Simulation summary

| Formula | Symmetry | Theory | Formation energy per atom [eV atom⁻¹] |
|---|---|---|---|
| Sr$_2$Ag$_2$Al | Fdd2, orthorhombic | r²SCAN | -0.28 |
| CaPd2Bi | Fm-3m | r²SCAN | -0.62 |
| TiCo$_4$In | F$\bar{4}$3m, cubic | r²SCAN | -0.12 |
| Tl$_3$FeO$_6$ | Cmc2$_1$, orthorhombic | r²SCAN | -0.94 |